Calculated properties

r2SCAN run on intermetallic Ca2PtAu (P2_1/m) finished: width of hyperbolic range = 0.00 eV, mean interband ε2 from 800 to 2500 nm = 9.4
r2SCAN run on intermetallic Sc4NiCu2Zn (R-3m) finished: width of hyperbolic range = 0.00 eV, mean interband ε2 from 800 to 2500 nm = 24
r2SCAN run on MgPd2Te (P4/mmm) finished: width of hyperbolic range = 0.00 eV, mean interband ε2 from 800 to 2500 nm = 13
r2SCAN+rVV10 run on strontium yttrium sulfide Sr4YS5 (I4/m) finished: width of hyperbolic range = 0.00 eV, mean interband ε2 from 800 to 2500 nm = 0.98
r2SCAN run on tantalum nickel silicide TaNi12Si3 (P4/mmm) finished: width of hyperbolic range = 0.00 eV, mean interband ε2 from 800 to 2500 nm = 48
r2SCAN run on CaNiAl2 (Cmcm) finished: width of hyperbolic range = 0.00 eV, mean interband ε2 from 800 to 2500 nm = 30
r2SCAN run on C4 N1 O3 Ti8 (R-3m) finished: width of hyperbolic range = 0.18 eV, mean interband ε2 from 800 to 2500 nm = 15
r2SCAN run on intermetallic Mg8Ag2Al (Imm2) finished: width of hyperbolic range = 0.00 eV, mean interband ε2 from 800 to 2500 nm = 62